Task: estimate the r2SCAN meta-GGA result for a (100)-oriented Zr4ON surface (I41md) (top layer Zr, then Zr2ON).
Answer: WF 3.36 eV

Task: estimate the r2SCAN meta-GGA result for a (0001)-oriented Ru5Pt surface (P-62m) (top layer 3 Ru, then Ru2Pt).
Answer: WF 5.19 eV

Task: estimate the r2SCAN meta-GGA result for a (0001)-oriented Sr3Fe2RuO9 surface (P-3m1) (top layer SrO3, then Ru).
Answer: WF 4.30 eV

Task: estimate the r2SCAN meta-GGA result for a (10-11)-oriented Fe3CoSi4 surface (R3) (top layer CoSi, then Si).
Answer: WF 4.63 eV

Task: estimate the r2SCAN meta-GGA result for the (131) surface of HoNiGe2 (Cmcm) (ending in Ni over Ge).
Answer: WF 4.16 eV

Task: estimate the r2SCAN meta-GGA result for a (100)-oriented B2 ScPt surface (Pm-3m) (top layer Pt, then Sc).
Answer: WF 4.89 eV

Q: What does r2SCAN+rVV10 give for a (102)-oriented Cu2BeSiTe4 surface (I-42m) (top layer Cu2BeSiTe4, then Cu2BeSiTe4)?
A: The WF is 4.95 eV.

Task: estimate the r2SCAN meta-GGA result for a (111)-oriented V6CoGa surface (Pm-3) (top layer half a layer of Ga, then 3 V).
Answer: WF 3.87 eV

Task: estimate the r2SCAN meta-GGA result for the (100) surface of Nd3S4 (I-43d) (ending in half a plane of Nd over 2 S).
Answer: WF 2.64 eV

In the lab, NbN (phase not stated) shows a work function of 3.92 eV.
Task: estimate the r2SCAN meta-GGA result for a (001)-oriented NbN surface (I41md) (top layer Nb, then N).
Answer: WF 5.22 eV

Task: estimate the r2SCAN meta-GGA result for a (100)-oriented Sr2Nb5O9 surface (P4/mmm) (top layer Sr2NbO4, then Nb4O5).
Answer: WF 1.65 eV

Q: What does r2SCAN meta-GGA give for a (10-11)-oriented CeNi2Al3 surface (P6/mmm) (top layer half a layer of Al, then Ni)?
A: The WF is 4.14 eV.

Task: estimate the r2SCAN meta-GGA result for a (011)-oriented LaZn2 surface (Imma) (top layer La, then Zn).
Answer: WF 2.72 eV

Task: estimate the r2SCAN meta-GGA result for a (0001)-oriented Zr5Sn3S surface (P63/mcm) (top layer half a layer of Zr2S, then Zr3Sn3).
Answer: WF 3.42 eV

Q: What does r2SCAN meta-GGA give for a (0001)-oriented Zr9Mo4O3 surface (P63/mmc) (top layer 3 Zr, then MoO3)?
A: The WF is 3.50 eV.

Task: estimate the r2SCAN meta-GGA result for a (111)-oriented antiperovskite Ti3InN surface (top layer N, then Ti3In).
Answer: WF 4.78 eV